Computed values

hybrid DFT (HSE06) run on CsNa2As (cesium sodium arsenide) [Fm-3m] finished: volume = 28.8 Å^3/atom
MS-B86bl run on Al4As3N [Pm-3m] finished: electronic density of states near the Fermi level (within about 0.2 eV) = 0.352 states/eV per atom